Simulation summary

amorphous oxide with a metal composition of In:Ga:Zn = 1:3:2, Zn atom (bonded to 4 O; 2.67 Å from the defect) at interstitial H (charge +1; as a hydroxyl; nearest metals Ga at 2.4 Å, In at 2.5 Å, In at 2.5 Å, Zn at 2.7 Å and Ga at 2.9 Å) | r2SCAN (remark: not checked against measurements; a learned potential made the glass; without the cell's charged background, about 0.2 eV higher per unit of positive charge; with the core hole its sign may differ) | initial-state Zn 1s core-level shift (CLS) from the mean Zn binding energy in the defect-free film 0.43 eV | initial-state ΔBE(Zn 1s) vs. the same atom without the defect 0.10 eV
gas-phase ion-pair formation e⁻ + VCl3(OtBu) → VCl2(OtBu)⁺ + Cl⁻ + e⁻ | ωB97M-V//ωB97X-D3(BJ) (remark: not checked against measurements) | 0 K thermochemical limit for the reaction 7.77 eV
Ge(100)-(2×1), with one H on each dimer atom, Cl atom (in Cl5Si2; bonded to Si; one of 5 alike) of the adsorbed product of the step Ge-H* + Si2Cl6 → Ge-Si(SiCl3)Cl2* + HCl (SiCl3 = trichlorosilyl), coverage 0.78 per nm² | r2SCAN+rVV10 (remark: the product may have lower forms) | interatomic distance between bonded Cl and Si atoms 2.03 angstrom | height above the topmost non-hydrogen atom of the adsorbate-free surface 5.7 angstrom
AlH2Cp adsorbed on Al-terminated Ni2Al3(10-11) | optB88-vdW//rev-vdW-DF2 (remark: the same calculation in rev-vdW-DF2 missed its lab check on binding energies; an adsorbate's ring lies on the surface, and has nearly left its metal) | harmonic ΔG_ads at 200 °C, 10 Pa -0.86 eV | harmonic ΔG_ads at 300 °C, 10 Pa -0.54 eV | harmonic ΔG_ads at 400 °C, 10 Pa -0.22 eV
Rh(CH2CHCH2)(CO)2* + O* → Rh(CH2CHCH)(CO)2* + OH* step on the (100) surface of Rh | RPBE//rev-vdW-DF2 | ΔE‡ from the separately adsorbed reactants 0.88 eV
(0001)-oriented hexagonal La2O3 with a hydroxylated surface carrying 10.0 OH sites per nm², surface O atom (bonded to 5 La; 3.3 Å below the adsorbate-free surface's top heavy atom) beside the adsorbed product of the step O-Zr(NEtMe)3* + H2O → O-Zr(NEtMe)2(OH)* + HNEtMe (earlier: Zr(NEtMe)4 binds at O-H and loses NEtMe as HNEtMe), coverage 0.83 per nm² | r2SCAN ΔSCF on r2SCAN+rVV10 geometries (remark: its lab check passed, but had no case like this; one of several forms of this termination; the surface is metastable, as it has a lower form; the substrate's O line converged slowly; the product may have lower forms) | ΔBE_initial(O 1s) vs. substrate peak -0.28 eV
oxidative attack of H2O2 on the Ga–As bond of the Ga(OH)2(H2O)–AsH2 cluster model of GaAs in water, 2 further explicit waters, etchant at 1 mol/L, a second alternative to the lowest path found, multistep oxidation | LC-ωPBE-D3(BJ)/SMD//B3LYP-D4 (remark: this method missed its lab check; the metal has fewer neighbors than in many solids, so may react far more easily than its film; the metal may hold too few waters; ωB97M-V's barriers on metals are below measured ones) | Gibbs free energy barrier at 25 °C (largest rise from the reactants or any preceding minimum) 140.9 kJ/mol
monoclinic As2Se3, Mn_i | r2SCAN+rVV10 with HSE06 band edges (remark: a lower state may be missing; less sure for a partly filled d or f shell; a charge may not be stable) | (-1/-2) thermodynamic transition level above the valence band edge 1.71 eV | (-1/-2) thermodynamic transition level below the conduction band edge 0.29 eV
cubic CdTe (#216), in compression along [100], other stresses relaxed | PBEsol | true compressive stress at 12% compression 1.94 GPa | true compressive stress at 14% compression 2.10 GPa | true compressive stress at 16% compression 2.20 GPa | true compressive stress at 18% compression 2.31 GPa | true compressive stress at 20% compression 2.38 GPa | true compressive stress at 22% compression 2.46 GPa
•Ge≡Si3 dangling-bond center close to the SiO2/relaxed Si0.75Ge0.25(001) interface, 0.5 Å into the Si0.75Ge0.25 from interface 2, total charge 0, reaction: Ge• + HF → Ge-F + H | r2SCAN+rVV10 (remark: one path at one site in one model; not checked against measurements) | reaction energy from isolated reactants to isolated products 1.01 eV
C substituting for O near the a-Al2O3/a-InGa3Zn2O8 interface, 5.9 Å into the amorphous InGa3Zn2O8 from interface 1 | HSE06 (remark: one site in one model; one charge is only metastable; the glass itself may hold the carrier; includes a wider rearrangement of the stack; an unsure charge correction; this method missed its lab check) | ε(+6/+4) − E_VBM, a-InGa3Zn2O8 3.79 eV
amorphous In-Ga oxide (In:Ga = 2:1), In atom (bonded to 6 O; 3.56 Å from the defect) at an O vacancy holding two H (charge 0; as two H on metals; the missing O was bonded to 2 In and 2 Ga; nearest metals In at 1.9 Å, Ga at 2.1 Å, In at 2.1 Å, Ga at 2.9 Å and Ga at 3.4 Å) | r2SCAN (remark: not checked against measurements; a learned potential made the glass; includes a lasting rearrangement of the glass; with the core hole its sign may differ) | initial-state In 1s core-level shift (CLS) from the mean In binding energy in the defect-free film -0.70 eV | initial-state ΔBE(In 1s) vs. the same atom without the defect -0.19 eV
GaN, Fe_Ga-Li_Ga, charge -1, spin 3, about Cs symmetry, nucleus: N with 3 Ga at 1.94 to 1.95 Å, 3.31 Å from the atom with the most spin | DD-PBE0 on HSE06 geometries (remark: a state with opposed spins is lower; not HSE06's ground state) | ¹⁴N Fermi contact hyperfine constant 4.32 MHz | nitrogen-14 anisotropic hyperfine parameter (A∥ − a)/2 5.83 MHz | ¹⁴N quadrupole coupling constant e²qQ/h 4.07 MHz | spin-up minus spin-down electron count in the atom's Voronoi cell 0.758 electrons
non-crystalline Al2O3 layer over a non-crystalline InGaZnO4 underlayer, O atom (bonded to 1 Ga at 1.81 Å, 1 Zn at 1.91 Å and 1 In at 2.21 Å; 5.6 Å from the defect's centre; 1.7 Å into the amorphous InGaZnO4 from the interface) at an O vacancy with added 2 H (charge +4; 1.9 Å into the amorphous InGaZnO4 from the interface) in a stack | HSE06 ΔSCF (remark: atoms' shifts narrowly missed their lab check; one small model of the interface; includes a wider rearrangement of the stack; atoms move off their sites; the passivant doesn't stay bonded at the defect) | O 1s XPS peak shift toward higher binding energy from the average position inside the amorphous InGaZnO4 before the defect is introduced 0.40 eV
amorphous oxide with a metal composition of In:Ga:Zn = 2:1:2, H atom (of a hydroxyl; nearest O at 1.011 and 1.61 Å; its O has Zn at 2.03 Å (which has 4 O), In at 2.15 Å (6 O), In at 2.29 Å (6 O)) at interstitial H (charge +1; as a hydroxyl; nearest metals In at 2.6 Å, Zn at 2.7 Å, In at 2.7 Å, Ga at 2.7 Å and In at 3.0 Å) | HSE06 on r2SCAN geometries (remark: such values missed their lab check, which had only other elements; a learned potential made the glass) | ²H quadrupolar coupling constant (C_Q) 0.172 MHz | asymmetry η_Q of the quadrupole coupling tensor 0.04
HfO2 (Pca21), Lu on Hf's site, charge +1, spin 1, about C1 symmetry, nucleus: O with 2 Hf at 2.12 to 2.16 Å, 1 Lu at 2.35 Å and 1 O at 2.36 Å, with the most spin | r2SCAN on HSE06 geometries (remark: a lower, rearranged state exists; the electron may be partly the host's own; in a test radical the isotropic part was over 25% off the all-electron value) | a_iso(¹⁷O) -38.0 MHz | ¹⁷O anisotropic hfi parameter (A∥ − a)/2 -42.9 MHz